Calculations on the As_Ga point defect near the Al2O3/As-terminated GaAs(001) heterointerface (GaAs side of interface 2, 8.1 Å in, lower (001) face of GaAs with As termination against Al2O3, 4 As first neighbours) with HSE (remark: one site in one model; this method missed its lab check) yield an optical (vertical) defect level for charge +2 → +1, referenced to the valence band edge of GaAs of 0.51 eV, an E_relax after vertical transition (+2 → +1) of 0.18 eV, an optical (vertical) defect level for charge +1 → +2, referenced to the valence band edge of GaAs of 0.16 eV, an E_relax after vertical transition (+1 → +2) of 0.18 eV and a ΔQ between the relaxed geometries of charge states +2 and +1 of 2.2 amu^½ Å.
Calculations on the reaction Ni(CH2CHCH2)(Cp)* → Ni(cyclo[CCHCHCHCH])(CH2CHCH2)* + H* on Si-terminated NiSi2(111) precovered with 5.2 CH3 per nm² (slab cell with a surface area of 1.15 nm²) with RPBE//rev-vdW-DF2 (remark: only an estimate, as no saddle converged; the reactant is unbound in this method, so this means little) yield an activation energy (E_a) relative to the adsorbed reactant state of 0.99 eV.
With rev-vdW-DF2, we obtain for the band of the wag of NH2 bonded to Hf and Si (the 2nd highest in wavenumber of 3 such; one mode per cell) at the reacting site before the step N-H* + N-HfCl3* → (N)2HfCl2* + HCl (earlier: HfCl4 binds at N-H and loses Cl as HCl) on β-Si3N4(0001) with surface densities of 6.0 nm⁻² for NH2 and 6.0 nm⁻² for NH (1.5 nm² per periodic cell) (remark: such values missed their lab check in r2SCAN+rVV10) an ω_harm of 889 cm⁻¹.
Calculations on the dissociation of adsorbed HfBr2 into adsorbed HfBr and Br on the Hf/N-terminated HfN(100) surface with rev-vdW-DF2 (remark: this method puts whole depositions too far uphill) yield a ΔE_r (each adsorbed species calculated separately) of 0.88 eV.
Calculations on rock salt Zn0.67Mg0.33O with Si on 2.08% of the cation sites and compensating vacancies on 2.08% of the cation sites (stress-free, one quasi-random Zn30Mg16SiO48 cell) with HSE06 on r²SCAN+rVV10 geometries (remark: this method missed its lab check) yield a calculated E_g (counting any defect levels) of 3.52 eV.
Calculations on an O atom (neighbours In at 2.09 Å (which has 6 O), In at 2.12 Å (6 O), In at 2.12 Å (6 O)) in a-InZnO (In:Zn = 2:1) (quenched structure 7, no defects, broadening of 1 eV, energy axis shifted so the ZnO peak matches experiment) with LAK with a full core hole on r²SCAN geometries (remark: such values missed their lab check; a learned potential made the glass) yield an O K-edge absorption onset at a cross section of 0.25 Mb of 531.37 eV, a center of mass of the O K-edge XAS spectrum between 528 and 548 eV of 538.09 eV, a X-ray absorption peak energy E_p (O K edge, 1st of 2 peaks) of 533.1 eV and an E_peak (O K-edge XAS, 2nd of 2 peaks) of 538.7 eV.
Calculations on Nd-doped polar orthorhombic ZrO2 (Pca2₁) with Nd on 6.25% of cation sites and charge-compensating vacancies on 1.56% of O sites ((111)-oriented film, ε = +2% (biaxial), one Zr30Nd2O63 special quasirandom structure, monodomain, x1 along the long cell axis, x3 along P referenced to fluorite) with DFT-LDA (remark: not checked against measurements) yield a C44 of 74 GPa, a C55 of 63 GPa and a C66 of 91 GPa.
With harmonic transition-state theory on optB88-vdW//rev-vdW-DF2, we obtain for the reaction Al(N(CH3)2)3* → Al(N(CH3)2)2* + N(CH3)2* on Al/Ni-terminated NiAl(110) precovered with 2.4 dmap per nm² (1.64 nm² cell, dmap: 1-dimethylamino-2-propoxide) (remark: the same calculation in rev-vdW-DF2 missed its lab check on clean surfaces' barriers; the layer has a lower arrangement that the search missed; the surface itself rearranges; the layer rearranges into a higher form than its reference, and a lower one may exist; any barrier to entering the layer is left out; may be too fast, as any rise to the separated fragments isn't counted) a log10 of the reactive sticking probability at 300 °C, assuming no blocking by the layer of -4.8.